Calculated properties

Q: What does r2SCAN give for a neutral Ta vacancy (6-fold site) in Ta2WCN2 (P1) (36-atom cell, from the pure elements)?
A: The formation enthalpy is 4.5 eV.

Task: estimate the PET-OMat-S (machine-learned potential) result for a neutral Ge-on-In antisite (site 1 of 3) in Ba2In4GeSn3 (P-4m2) (30-atom cell, from the pure elements).
Answer: formation enthalpy 0.3 eV

Task: estimate the HSE06 result for neutral antisite carbon on the nitrogen sublattice in ordered Hg0.5Zn0.5C2N2S2 (P1) (28-atom host supercell, chemical potentials taken from the elemental phases) (remark: doubtful: it includes the strain energy of another functional's geometry).
Answer: formation enthalpy 3.4 eV

Task: estimate the LDA result for a neutral indium vacancy (site 4 of 4) in In4Al2P3As3 (Pmm2) (24-atom host supercell, chemical potentials taken from the elemental phases) (remark: doubtful: it includes the strain energy of another functional's geometry).
Answer: formation enthalpy 3.0 eV

Task: estimate the r2SCAN result for a neutral hydrogen interstitial in TiMo8 (I4/mmm) (27-atom supercell, Ti-rich conditions).
Answer: formation enthalpy 0.0 eV

Task: estimate the HSE06 result for a neutral aluminum vacancy (site 4 of 6) in RuCoCu2Al6 (P3m1) (40-atom host supercell, chemical potentials taken from the elemental phases) (remark: doubtful: it includes the strain energy of another functional's geometry).
Answer: formation enthalpy 3.1 eV

Q: What does r²SCAN+SOC give for a neutral titanium vacancy (next to 10 Si, 2 Ti and 2 W) in Ti3WGeSi7 (P2) (36-atom host supercell, chemical potentials taken from the elemental phases) (remark: doubtful: it includes the strain energy of another functional's geometry)?
A: The formation enthalpy is 3.8 eV.

Task: estimate the r²SCAN+rVV10 result for a neutral oxygen vacancy (site 3 of 3) in ordered Ba0.5Ca0.5HfO3 (Imm2) (30-atom host supercell, chemical potentials taken from the elemental phases).
Answer: formation enthalpy 7.1 eV

Q: What does PBEsol give for a neutral gallium vacancy in GaAl2P3 (P6_3mc) (36-atom host supercell, chemical potentials taken from the elemental phases) (remark: doubtful)?
A: The formation enthalpy is 4.5 eV.

Q: What does r2SCAN give for neutral antisite tin on the rhodium sublattice in Rh3Sn (P6_3/mmc) (24-atom supercell, Sn-rich conditions)?
A: The formation enthalpy is -0.1 eV.

Task: estimate the BEEF-vdW result for a neutral W vacancy in V3W (Fm-3m) (32-atom cell, W-rich) (remark: doubtful: it includes the strain energy of another functional's geometry).
Answer: formation enthalpy 3.1 eV

Task: estimate the r2SCAN result for a neutral tantalum vacancy in TaMo2CN2 (P-6m2) (24-atom host supercell, chemical potentials taken from the elemental phases).
Answer: formation enthalpy 2.7 eV

Q: What does r2SCAN give for a neutral Pb-on-S antisite in PbCd3SSe3 (Pmm2) (32-atom cell, from the pure elements)?
A: The formation enthalpy is 2.7 eV.

Q: What does SevenNet-l3i5 (machine-learned potential) give for a neutral bismuth vacancy in NaLi2LaBi2 (C2/m) (24-atom host supercell, chemical potentials taken from the elemental phases)?
A: The formation enthalpy is 2.3 eV.

Q: What does HSE06 give for a neutral hydrogen interstitial in Zr2S3 (R-3) (40-atom supercell, Zr-rich conditions) (remark: doubtful: it includes the strain energy of another functional's geometry)?
A: The formation enthalpy is 0.4 eV.

Task: estimate the r²SCAN+SOC result for a neutral barium vacancy in Ba2Pt6BSb (R-3m) (30-atom host supercell, chemical potentials taken from the elemental phases) (remark: doubtful: it includes the strain energy of another functional's geometry).
Answer: formation enthalpy 3.8 eV

Q: What does MACE-MPA-0 (machine-learned potential) give for a neutral germanium vacancy in Ir3Ge (I4/mcm) (32-atom supercell, Ir-rich conditions)?
A: The formation enthalpy is 2.1 eV.

Q: What does optB88-vdW give for a neutral Zn-on-Pt antisite in SrMgPt2Zn (I-4m2) (25-atom cell, from the pure elements) (remark: doubtful: it includes the strain energy of another functional's geometry)?
A: The formation enthalpy is 1.3 eV.

Task: estimate the PBEsol+D3 result for a neutral native oxygen interstitial in BaSrGeO4 (P2_1/m) (28-atom host supercell, chemical potentials taken from the elemental phases) (remark: doubtful: it includes the strain energy of another functional's geometry).
Answer: formation enthalpy 0.4 eV

Q: What does PBEsol give for neutral antisite nitrogen on the carbon sublattice (next to 6 Hf) in Hf3Zr2C2N3 (Cm) (30-atom host supercell, chemical potentials taken from the elemental phases)?
A: The formation enthalpy is -1.7 eV.

Task: estimate the r2SCAN result for a neutral fluorine interstitial in Sn6GeSi5 (P3m1) (36-atom host supercell, chemical potentials taken from the elemental phases).
Answer: formation enthalpy -2.6 eV

Q: What does HSE06 give for a neutral native phosphorus interstitial in InAl2N2P (Cm) (36-atom host supercell, chemical potentials taken from the elemental phases) (remark: doubtful: it includes the strain energy of another functional's geometry)?
A: The formation enthalpy is 3.8 eV.

Task: estimate the LDA result for a neutral nickel vacancy (site 1 of 4) in La3Ni8Sn (Cm) (36-atom host supercell, chemical potentials taken from the elemental phases) (remark: doubtful: it includes the strain energy of another functional's geometry).
Answer: formation enthalpy -0.5 eV

Q: What does r2SCAN give for a neutral indium vacancy in Hf2Pt2InSb (Fdd2) (24-atom host supercell, chemical potentials taken from the elemental phases)?
A: The formation enthalpy is 4.0 eV.

Task: estimate the PBEsol result for a neutral oxygen interstitial in Li4ZnN2 (R-3m) (28-atom host supercell, chemical potentials taken from the elemental phases).
Answer: formation enthalpy -0.8 eV

Task: estimate the r2SCAN result for a neutral antimony vacancy (site 4 of 4) in ordered In0.875Al0.125Sb (Amm2) (32-atom host supercell, chemical potentials taken from the elemental phases).
Answer: formation enthalpy 3.0 eV

Q: What does r²SCAN+rVV10 give for neutral antisite tungsten on the tellurium sublattice (site 1 of 3) in ordered WSe0.5Te1.5 (P-3m1) (48-atom host supercell, chemical potentials taken from the elemental phases)?
A: The formation enthalpy is 4.9 eV.

Task: estimate the r2SCAN result for a neutral Mg vacancy in MgScIrPt (P4mm) (32-atom cell, from the pure elements).
Answer: formation enthalpy 2.9 eV

Task: estimate the MS2 result for a neutral Se vacancy (next to 3 Mo) in WMo3Se4Te4 (Pmm2) (24-atom cell, from the pure elements) (remark: doubtful: it includes the strain energy of another functional's geometry).
Answer: formation enthalpy 3.2 eV

Q: What does SevenNet-0 (machine-learned potential) give for a neutral rhodium vacancy (5-fold site) in CaRh2Al2 (P4/nmm) (30-atom host supercell, chemical potentials taken from the elemental phases)?
A: The formation enthalpy is 1.6 eV.

Q: What does PBEsol give for a neutral scandium vacancy (site 3 of 3) in Sc6AlN7 (C2/m) (42-atom host supercell, chemical potentials taken from the elemental phases)?
A: The formation enthalpy is 9.4 eV.

Q: What does MACE-MPA-0 (machine-learned potential) give for neutral antisite manganese on the tungsten sublattice in WCrMn4 (F-43m) (24-atom host supercell, chemical potentials taken from the elemental phases) (remark: doubtful: the cells may differ in a second way, such as a distortion that only some of them made, so their differences needn't come from the stated change)?
A: The formation enthalpy is 0.5 eV.